Calculated properties

[WC] La₂VAlO₆ (P4/mmm, No. 123) (remark: doubtful: it includes the strain energy of another functional's geometry): formation energy = -3.17 eV atom⁻¹